Simulation summary

Ga2Al2P3As (space group Cm), (010) surface, 5.9 Å film by HSE06@PBE -> valence band maximum below the vacuum level 5.92 eV
LaMnSi2 (space group Cmcm), (001) surface, 6.0 Å film by GGA-PBEsol -> surface formation energy 1.56 J m-2
ordered InP$_{0.8}$As$_{0.2}$ (space group I$\bar{4}$m2, no. 119), (100) facet, 6.4 Å thin film by GGA-PBE -> conduction band minimum below the vacuum level 4.47 eV
rhombohedral MoS$_2$, 2D sheet, number of layers: 2 by HSE06@PBE (remark: doubtful) -> conduction band minimum below the vacuum level 3.85 eV; vs measured: MoS2 (P63/mmc): electron affinity = 4 eV
Nb$_6$AsP$_5$ (space group C2, no. 5) by r²SCAN (remark: doubtful: it includes the strain energy of another functional's geometry) -> enthalpy of formation -1.02 eV per atom
Mg2TiGeO6 (space group R3) by AM05 -> hole conductivity effective mass (directional harmonic mean) 1.618 m_e
ordered Mg$_{0.875}$Zn$_{0.125}$O (space group C2/m, no. 12), point defect O$_{\mathrm{i}}^{0}$, simulation box of 32 atoms by PBE0@PBE -> calculated maximum bandgap in the neighbourhood of the Fermi energy 6.065 eV, calculated E$_{LUMO}$ − E$_{HOMO}$ 6.065 eV
WTi$_3$C$_4$ (tungsten titanium carbide) (space group R$\bar{3}$m, no. 166), point defect Ta$_{\mathrm{Ti}}$ (site 2 of 2), 1 in every 12 substituted by GGA-PBEsol -> density of states within about 0.4 eV of the Fermi energy 0.305 states/eV per atom